| compound | space group | system | theory | mean density of states in a window of roughly ±0.2 eV centred on EF [states/eV per atom] |
|---|---|---|---|---|
| Zn2Au2Ti(001) surface | Cmcm | film 8.6 angstroms in thickness | r2SCAN | 0.602 |
| MoW2Ta | - | (010) film, ca. 11 Å thick, in the ordered crystal's own setting | PBEsol | 0.641 |